cubic SrLa2O4 [Fd-3m], Ni interstitial
functional: the study of a defect (r²SCAN, against HSE06's band edges)
defect's formation energy in mid-gap, under the growth that favours it: 2.05 eV
mid-gap cost of interstitial Ni from its element: 2.05 eV

LiMgTeBr [Pca21], Se on Br's site
functional: the study of a defect (r²SCAN+rVV10, against HSE06's band edges, with one trapped carrier's self-interaction removed)
defect's formation energy in mid-gap, under the growth that favours it: 0.28 eV

monoclinic Hf2SnO5 [P2_1/c], substitutional Sc on the Hf site
functional: the study of a defect (r²SCAN+rVV10, against HSE06's band edges)
defect's formation energy in mid-gap, under the growth that favours it: 0.48 eV

SrCa2CdS4 [Cmmm], Na on Ca's site
functional: the study of a defect (r²SCAN, against HSE06's band edges, with one trapped carrier's self-interaction removed)
defect's formation energy in mid-gap, under the growth that favours it: -0.33 eV